Computed values

When MoSTe (P6$_{3}$mc) is calculated with vdW-DF, the bulk modulus is 35 GPa.
When Fe$_{2}$PtNi (Cmmm) is calculated with EAM (force field), the bulk modulus is 172 GPa.
When GdSc3O6 (Cm) is calculated with MACE-MPA-0 (machine-learned potential), the bulk modulus is 111 GPa.
We ran DFT (PBE) on Ba$_{2}$SnZrO$_{6}$ (P4/mmm) and found that its bulk modulus is 140 GPa.